Mn5Co3 (Cmmm) | r2SCAN (remark: metallic, and in good metals electrons carry most of the heat) | bulk over shear modulus: 1.46 | longitudinal sound speed: 6.02 km/s | transverse sound speed: 3.60 km/s | mean sound speed: 3.99 km/s | Debye temperature: 515 K | minimum lattice thermal conductivity: 1.4 W/(m K)
Hf4AuIn (P4/mmm) | r2SCAN (remark: metallic, and in good metals electrons carry most of the heat) | bulk over shear modulus: 1.97 | longitudinal sound speed: 3.82 km/s | transverse sound speed: 2.10 km/s | mean sound speed: 2.34 km/s | Debye temperature: 252 K | minimum lattice thermal conductivity: 0.58 W/(m K)
C7H10N2 (P2_1/c) | r²SCAN+rVV10 | bulk over shear modulus: 2.28 | longitudinal sound speed: 3.88 km/s | transverse sound speed: 2.04 km/s | mean sound speed: 2.28 km/s | Debye temperature: 331 K | minimum lattice thermal conductivity: 1.1 W/(m K)
TiTaIrPt (I-4m2) | r2SCAN (remark: metallic, and in good metals electrons carry most of the heat) | bulk over shear modulus: 2.45 | longitudinal sound speed: 4.85 km/s | transverse sound speed: 2.49 km/s | mean sound speed: 2.79 km/s | Debye temperature: 333 K | minimum lattice thermal conductivity: 0.88 W/(m K)
La2PdPtSi4 (Amm2) | r2SCAN (remark: metallic, and in good metals electrons carry most of the heat) | bulk over shear modulus: 1.95 | longitudinal sound speed: 5.21 km/s | transverse sound speed: 2.87 km/s | mean sound speed: 3.20 km/s | Debye temperature: 353 K | minimum lattice thermal conductivity: 0.84 W/(m K)
Ba2V2OSe2F2 (I4/mmm) | r2SCAN | bulk over shear modulus: 1.63 | longitudinal sound speed: 4.78 km/s | transverse sound speed: 2.77 km/s | mean sound speed: 3.08 km/s | Debye temperature: 343 K | minimum lattice thermal conductivity: 0.80 W/(m K)
MnPd8Cu2 (C2/m) | r2SCAN (remark: metallic, and in good metals electrons carry most of the heat) | bulk over shear modulus: 3.10 | longitudinal sound speed: 4.75 km/s | transverse sound speed: 2.26 km/s | mean sound speed: 2.54 km/s | Debye temperature: 311 K | minimum lattice thermal conductivity: 0.87 W/(m K)
Rb4Ca3Br10 (I4/mmm) | r²SCAN+rVV10 | bulk over shear modulus: 2.15 | longitudinal sound speed: 3.15 km/s | transverse sound speed: 1.69 km/s | mean sound speed: 1.89 km/s | Debye temperature: 169 K | minimum lattice thermal conductivity: 0.33 W/(m K)